formula  symmetry  case  method  result  experiment
Ga₂AlSb₃  Imm2  at 3 GPa  PBE  lattice parameter a 4.331 Å; cell length b 12.95 Å; unit-cell parameter c 6.084 Å; ρ_calc 5.176 g/cm^3; ⟨dNN⟩ 2.640 Å; shortest Ga–neighbor distance in the first coordination shell 2.638 Å  -
Mn₂FeAs₂O₈  P2₁/c  -  PBE+U  lattice parameter a 5.512 Å; cell length b 8.757 Å; unit-cell parameter c 9.421 Å; interaxial angle β in the conventional cell 120.9 deg  -
InGa₂As₂Sb  P3m1  -  PBEsol  lattice parameter a 4.201 Å; unit-cell parameter c 10.41 Å; ρ_calc 5.489 g/cm^3; ⟨dNN⟩ 2.543 Å; shortest Ga–neighbor distance in the first coordination shell 2.467 Å; distance from Ga to its farthest first-shell neighbor 2.645 Å  -
MnTi₂SnO₆  R3  -  PBEsol  lattice parameter a 5.356 Å; unit-cell parameter c 13.69 Å; ρ_calc 5.352 g/cm^3; ⟨dNN⟩ 1.962 Å  -
TiPBr  P3m1  -1% biaxial strain in the (0001) plane  PBE+D3(BJ)  lattice parameter a 3.456 Å; unit-cell parameter c 5.912 Å; ρ_calc 4.311 g/cm^3; ⟨dNN⟩ 2.475 Å; shortest Ti–neighbor distance in the first coordination shell 2.376 Å; distance from Ti to its farthest first-shell neighbor 2.673 Å  -
cubic germanium(II) selenide  -  -  rev-vdW-DF2  lattice parameter a 5.635 Å; ρ_calc 5.627 g/cm^3; ⟨dNN⟩ 2.818 Å; minimum Ge–neighbor distance d_min 2.818 Å  a = 5.73 Å (high-temperature cubic B1); GeSe (Pnma): density = 5.6 g/cm³
hcp Cd  P63/mmc  -  PBEsol  lattice parameter a 2.940 Å; unit-cell parameter c 5.640 Å; ρ_calc 8.842 g/cm^3; ⟨dNN⟩ 2.940 Å  a = 2.979, c = 5.618 Å, density = 8.64 g/cm³ (distorted hcp)
Au₃CuNi₂Sn₂  Amm2  -1.2% uniaxial strain along [100]  PBEsol  lattice parameter a 4.044 Å; cell length b 5.680 Å; unit-cell parameter c 11.34 Å; ρ_calc 12.87 g/cm^3; ⟨dNN⟩ 2.587 Å; shortest Sn–neighbor distance in the first coordination shell 2.591 Å  -